Calculated properties

Within DFT-PBEsol, the V_O⁰ defect in cubic Ba2MgSeO6 (Fm-3m, #225) (40-atom cell) is found to have a calculated energy separation between the highest filled and lowest empty states of 1.113 eV.
Within DFT-HSE06, Ta4Nb2Si2C7P (Pm) (close pair) (remark: doubtful: it includes the strain energy of another functional's geometry) is found to have a pair binding energy (negative = bound) of -3.886 eV.
Hf2MnRh (P4/mmm) was studied in DFT-r2SCAN, where its lowest Γ-point phonon frequency excluding acoustic modes (imaginary reported as negative) equals 85.52 cm⁻¹.
a (001)-oriented tetragonal ordered Ge0.2Si0.8 surface (I41/amd, #141) (13.7 Å film, hydrogen-capped) was studied in LAK, where its IP equals 5.08 eV.
Within DFT-HSE06, the La_Sr defect in orthorhombic Sr2Au4Ge3Sb (C222, #21) (1 in 6) is found to have an energy of substitution of -0.80 eV.
Within DFT-HSE06, the La_Lu⁰ defect (site 1 of 2) in rhombohedral La3LuO6 (R-3, #148) (40-atom cell) is found to have a mean radial displacement of the defect's first coordination shell (positive outward) of 0.137 Å and a largest displacement of a host atom of 0.156 Å.
a (110)-oriented tetragonal ordered Zr2.5Ti0.5Zn2 surface (P4/mmm, #123) (9.2 Å film) was studied in PET-OMAD-S (machine-learned potential), where its surface energy equals 1.64 J m-2.
Within vdW-DF-C09, the Pb_Ca⁰ defect (site 1 of 2) in rhombohedral Ca2ZrPbO6 (R3, #146) (40-atom cell, from the pure elements) (remark: doubtful: it includes the strain energy of another functional's geometry) is found to have a formation energy E_f of 4.76 eV.
Within DFT-PBEsol, the (010) surface of BaAs3 (P21/c) (7.8 Å film) is found to have an EA of 3.76 eV.
The Br_Te defect in a sheet of ZrTe (1 in 18) was studied in DFT-PBEsol (remark: doubtful), where its electron work function equals 3.61 eV.
Within PET-OMat-S (machine-learned potential), the As_Ti defect in tetragonal Ti2Ag (I4/mmm, #139) (1 in 18) is found to have an energy of substitution of -0.75 eV.
The Al_Cd defect in monoclinic Ag2CdSnSe4 (Pm, #6) (1 in 4) was studied in DFT-r2SCAN, where its calculated energy separation between the highest filled and lowest empty states equals 0.000 eV.